Computed values

| Crystal | Symmetry | Case | Theory | Remark | Result |
|---|---|---|---|---|---|
| an isolated pair of neutral Na and Ir atoms | - | lowest electronic state found, spin-unrestricted | scalar-relativistic r²SCAN | - | net number of unpaired spins (1.5 Å apart) 0.00; net number of unpaired spins (1.6 Å apart) 2; net number of unpaired spins (1.8 Å apart) 2; net number of unpaired spins (2 Å apart) 2; net number of unpaired spins (2.2 Å apart) 2 |
| oxygen-vacancy–nitrogen complex near the amorphous SiO2/amorphous InGaZnO4 interface (model no. 2) | - | depth in a-InGaZnO4 = 2.3 Å, relative to interface 1 | HISS | one site in one model; the glass itself may hold the carrier; includes a wider rearrangement of the stack; the same calculation in HSE06 missed its lab check | transition level above valence band of amorphous InGaZnO4 (+1/-1) 2.60 eV |
| titanium trialuminide | I4/mmm, tetragonal | freestanding 0.79-nm-thick (101)-oriented thin film, D022 structure, 9 atomic layers, both faces Al-terminated and cut 0.87 Å above the next Al layer, 300 K, current along [010] | RPBE on rescaled r²SCAN geometries | not checked against measurements | ballistic conductance per width 3.96 G₀/nm; ballistic conductance per cross-sectional area 0.386 ×10¹⁵ S/m²; ratio to the bulk's ballistic conductance per area 0.719; ratio to the bulk's conductivity (at the same constant relaxation time) 0.537 |
| gaseous InF2Br | - | name: bromodifluoroindium | ωB97X-D3(BJ) | - | In-F distance (center to ligand) 1.927 Å; In-Br distance 2.396 Å; Br-In-F angle 123 degrees; F-In-F angle 114 degrees |
| gas-phase reaction NbO(NMe2)3 → Nb(O)H(NMe2)2 + MeN=CH2 | - | - | CCSD(T)//PBE0-D3(BJ) | not checked against measurements | activation enthalpy at 298 K (one step) 189.3 kJ/mol |
| hydroxylated monoclinic HfO2(-111), with 2.3 terminal OH and 2.3 bridging OH per nm² | - | Cl atom (bonded to Ta; Cl-Ta 2.33 Å) of intact adsorbed TaCl5, coverage 0.76 per nm² | HSE06 ΔSCF on r²SCAN+rVV10 geometries | not checked against measurements; a bond of the surface opens | core-level Cl 2p3/2 binding-energy shift (relative to Cl bonded to Ta in gaseous TaCl5, 2.27 Å from its heavy neighbour) -2.60 eV |
| interstitial H at the coincidence interface of Si-terminated CoSi2(111) with β-Si3N4(0001) | - | 1 solute per 0.49 nm², 4:1 surface unit cell match, twist angle 0°, Si3N4 strain -1.2% and -1.2% | DFT (PBEsol) | not checked against measurements; an idealized interface, with no sites tried inside the Si3N4 | segregation energy from an interstitial site in bulk CoSi2 (negative if bound) (most stable site) -1.40 eV |
| rearranged form of amorphous SiO2 with F | - | one impact of a neutral 25 eV Ar atom, incident along the normal, aimed at a point 0.1 Å from the middle of the widest gap between the top atoms, on a line that passes 1.84 Å from F 0.5 Å below the top and 1.56 Å from O 1.2 Å below the top, slab at 0 K, depths below the host's highest atom, negative above it | r²SCAN molecular dynamics | one trajectory, not a mean; a learned potential made the glass | depth of the projectile (at 39.8 fs) 1.61 Å; depth of the projectile (at 47 fs) 2.18 Å; depth of the projectile (at 55.6 fs) 2.69 Å; depth of the projectile (at 118 fs) 2.71 Å; depth of the projectile (at 224.2 fs) 1.16 Å; depth of the projectile (at 335.9 fs) -0.24 Å |